Calculations on Ti substituting for Nb (site 1 of 3) in Nb5Mo (P4/mmm) (on 1 of 20 sublattice sites) with HSE06 yield an electronic density of states near the Fermi level (within about 0.4 eV) of 1.022 states/eV per atom.
With r2SCAN, we obtain for Nb3Ti3Ge2Si (P-62m) a crystallographic density Dx of 6.769 g/cm³, an average nearest-neighbor distance ⟨dNN⟩ of 2.599 Å, an a of 6.840 Å, a length of lattice vector c of 3.607 Å and a mean bond length at the Nb site for 11-fold coordination of 2.894 Å.
With r2SCAN, we obtain for the (11-20) surface of RuNiCu2 (R3m) (3.9 Å film) (remark: doubtful: the cells may be in different spin or electronic states, so their differences needn't come from the stated change) a surface energy γ of 2.20 J m⁻².
With PET-OMat-S+D3(BJ) (machine-learned potential), we obtain for LiFeAl2O6 (C2/m) (remark: not the ground state) a volume of 10.0 A^3/atom.